rhombohedral Ir₂RhLa (R3̄m) was studied in r²SCAN, where its real part of the dielectric function at 633 nm equals -6.1 and its imaginary permittivity ε″ at 633 nm equals 36.
tetragonal Y₅GeP₄ (I4/m) was studied in r²SCAN, where its real part of the dielectric function at 633 nm equals 3.6 and its imaginary permittivity ε″ at 633 nm equals 8.2.
Within r²SCAN, orthorhombic Pt₆Pd₆Sr (Immm) is found to have a real part of the dielectric function at 633 nm of -12 and an imaginary permittivity ε″ at 633 nm of 18.
Within r²SCAN, orthorhombic Zn₃NiCa₄ (Pmm2) is found to have a real part of the dielectric function at 633 nm of -9.3 and an imaginary permittivity ε″ at 633 nm of 10.
hexagonal Zn₃PtRh₂Mg₃ (P6̄2m) was studied in r²SCAN, where its real part of the dielectric function at 633 nm equals -4.1 and its imaginary permittivity ε″ at 633 nm equals 15.
rhombohedral GaSc₂N (R3̄m) was studied in r²SCAN, where its real part of the dielectric function at 633 nm equals 3.6 and its imaginary permittivity ε″ at 633 nm equals 12.
monoclinic ZnCaGe₂ (P2₁/m) was studied in r²SCAN, where its real part of the dielectric function at 633 nm equals 6.7 and its imaginary permittivity ε″ at 633 nm equals 13.
Within r²SCAN, Ti2CO (I41/amd) is found to have a real part of the dielectric function at 633 nm of -6.2 and an imaginary permittivity ε″ at 633 nm of 10.
hexagonal Ga₅RhY₃ (P6̄2m) was studied in r²SCAN, where its real part of the dielectric function at 633 nm equals 8.1 and its imaginary permittivity ε″ at 633 nm equals 24.
tetragonal In₈Ag₄La (I4/mmm) was studied in r²SCAN, where its real part of the dielectric function at 633 nm equals -19 and its imaginary permittivity ε″ at 633 nm equals 27.
Ca2Pt5Au5 (Pmmm) was studied in r²SCAN, where its real part of the dielectric function at 633 nm equals -6.3 and its imaginary permittivity ε″ at 633 nm equals 21.
Within r²SCAN, tetragonal Sn₄AlZn₃Sr₂ (P4̄m2) is found to have a real part of the dielectric function at 633 nm of 7.7 and an imaginary permittivity ε″ at 633 nm of 26.
tetragonal Rh₅MgCa₂Si₂ (P4/mbm) was studied in r²SCAN, where its real part of the dielectric function at 633 nm equals -4.7 and its imaginary permittivity ε″ at 633 nm equals 17.
Within r²SCAN, hexagonal NiCrP (P6̄2m) is found to have a real part of the dielectric function at 633 nm of 3.6 and an imaginary permittivity ε″ at 633 nm of 18.
Within r²SCAN, PaRuIn (C2/m) is found to have a real part of the dielectric function at 633 nm of 3.6 and an imaginary permittivity ε″ at 633 nm of 19.
orthorhombic Ga₂Pd₅Y (Immm) was studied in r²SCAN, where its real part of the dielectric function at 633 nm equals -5.5 and its imaginary permittivity ε″ at 633 nm equals 23.